First-principles data

Calculations on a NiAl$_{2}$(100) slab (space group I4/mmm, #139) (10.0 Å thick film) with r2SCAN yield a surface energy γ of 1.68 J/m2. Calculations on CrGaSe3 (space group P21/m) with HISS yield a harmonic mean of the directional hole effective masses of 0.463 m₀ and a largest local magnetic moment (spin contribution) of 3.184 Bohr magnetons. Calculations on a neutral vacant palladium site ($\mathrm{Va_{Pd}}$) (next to 2 Bi, 8 Pd and 2 Ti) in TiPd$_{6}$Bi (space group P4/mmm, #123) (32-atom supercell, elemental reference states) with PET-OMAD-S (machine-learned potential) yield an E$_{f}$ of 1.54 eV. With PET-OMAD-S (machine-learned potential), we obtain for arsenic incorporated on the titanium sublattice ($\mathrm{As_{Ti}}$) in Ti$_{3}$Sn (space group Pm$\bar{3}$m, #221) (1 in every 24 substituted) an energy of substitution of -0.97 eV.